At the r2SCAN meta-GGA level, Sc3TiIr4 (P4/mmm) shows a shear modulus of 82.2 GPa, a Young's modulus of 215 GPa, a Poisson ratio of 0.31, a density of 12.2 g/cm³, a hydrostatic bulk modulus of 187 GPa and a universal anisotropy index of 0.20.

At the r2SCAN+SOC level, C₁₄H₁₄B₂N₂NiO₈S₄ (#2) shows a r2SCAN gap with the coupling of 0.96 eV.

According to r2SCAN+rVV10, Cr₃Se₄ (#164) has a magnetisation of 0.84 T and a spin polarisation at Fermi level of 100 %.

At the r2SCAN meta-GGA level, Ga₉Zr₂Hf (#123) shows a states at the Fermi level of 0.37 per eV per atom.

At the r2SCAN+U+rVV10 level, KNaFeCl4 (P21) shows a Curie Weiss temperature of -11 K.

At the r2SCAN+rVV10 level, Sr3TeSe2 (P-3m1) shows a distance to the next valence band of 0.00 eV.

According to r2SCAN meta-GGA, Y4Pd3 (R-3m) has a width of hyperbolic range of 0.00 eV and a mean interband ε2 from 800 to 2500 nm of 37.

At the r2SCAN meta-GGA level, CuYF₅ (#15) shows an elastic constant (C46) of -7.5 GPa.

According to r2SCAN+U, Co₂KF₆ (#12) has an electron density of states mass of 12 m_e, an effective density of conduction states at 300 K of 1e+21 per cm³, a distance to the next conduction band of its spin of 0.00 eV, a hole mass of 9.0 m_e, a hole density of states mass of 12 m_e and an effective density of valence states at 300 K of 1e+21 per cm³.

According to r2SCAN meta-GGA, Zr₂HfSc₅ (#55) has a states at Fermi level with spin-orbit coupling of 1.33 per eV per atom and a cohesive energy with spin-orbit coupling of 4.58 eV/atom.

At the r2SCAN meta-GGA level, Sc₃PTe (#11) shows a resistivity times mean free path along worst axis of 49.4 ×10⁻¹⁶ Ω m².

At the r2SCAN meta-GGA level, VTiCP (#186) shows a reflectance (450 nm) of 45 %, a reflectance (550 nm) of 51 %, a reflectance (633 nm) of 53 % and a reflectance (650 nm) of 53 %.

According to r2SCAN shifted to the HSE06 gap, SnLaF₅ (#15) has a refractive index at long wavelengths of 1.55, an electronic permittivity of 2.42, a refractive index at 589 nm of 1.58, a birefringence at long wavelengths of 0.052, a birefringence at 589 nm of 0.059 and a Abbe number of 33.

According to r2SCAN+U, Pu₃ZnBa₄O₁₂ (#2) has an electrons per atom (filled shells, Ba 5p) of 5.9, a band centre from the valence band top (filled shells, Ba 5p) of -11.93 eV, an electrons per atom (filled shells, Zn 3d) of 10, a band centre from the valence band top (filled shells, Zn 3d) of -5.33 eV, an electrons per atom (filled shells, Pu 6d) of 1.6 and a band centre from the valence band top (filled shells, Pu 6d) of -3.73 eV.

According to r2SCAN meta-GGA, Sr3Nb2O8 (R-3m) has an electrons per atom (filled shells, Nb 4d) of 2.7, a band centre from the valence band top (filled shells, Nb 4d) of -2.62 eV, an electrons per atom (filled shells, O 2p) of 5.0 and a band centre from the valence band top (filled shells, O 2p) of -1.43 eV.

At the r2SCAN+rVV10 level, TlGeClF2 (P21/m) shows an energy of formation of -1.80 eV/atom.

At the r2SCAN meta-GGA level, InRhNiSc (#216) shows a unscreened plasma energy of free electrons of 5.03 eV, a lowest plasmon of 13.35 eV, a sunlight absorbed by an opaque piece of 45 %, a daylight through a 10 nm film of 33 % and a mean interband ε2 from 800 to 2500 nm of 22.

At the r2SCAN+rVV10 level, Na3YSc2Te6 (C2/m) shows a mean Bader basin volume (Na) of 10.0 Å³, a mean Bader basin volume (Y) of 16.2 Å³, a mean Bader basin volume (Sc) of 12.0 Å³ and a mean Bader basin volume (Te) of 47.0 Å³.

According to r2SCAN meta-GGA, Pd₆Sr₂BAs (#166) has a resistivity times mean free path along worst axis of 28.5 ×10⁻¹⁶ Ω m².

At the r2SCAN meta-GGA level, Mn₂Mo₃TiB₄ (#38) shows an elastic constant (C11) of 453 GPa, an elastic constant (C12) of 166 GPa, an elastic constant (C13) of 162 GPa, an elastic constant (C22) of 483 GPa, an elastic constant (C23) of 95.7 GPa and an elastic constant (C33) of 464 GPa.

At the r2SCAN+rVV10 level, Au₂Cs₅HCl (#63) shows an electrons per atom (filled shells, Cs 5p) of 6.0, a band centre from the Fermi level (filled shells, Cs 5p) of -10.99 eV, an electrons per atom (filled shells, Au 5d) of 9.9, a band centre from the Fermi level (filled shells, Au 5d) of -4.48 eV, an electrons per atom (filled shells, H 1s) of 1.6 and a band centre from the Fermi level (filled shells, H 1s) of -3.04 eV.

At the r2SCAN+rVV10 level, Ac₂NdNa₃Te₆ (#12) shows a mean electron mass of 0.47 m_e.

At the r2SCAN meta-GGA level, Ga₂Pt₇Ca₃ (#166) shows a states at the Fermi level per eV per atom of its element (Ca 3d) of 0.20, a states at the Fermi level per eV per atom of its element (Pt 5d) of 0.25, a states at the Fermi level per eV per atom of its element (Ga 4s) of 0.041 and a states at the Fermi level per eV per atom of its element (Ga 4p) of 0.39.

According to r2SCAN meta-GGA, Sn₈Cu₂Pt (#12) has an interband ε2 (3 eV) of 13 and an interband ε2 (5 eV) of 5.5.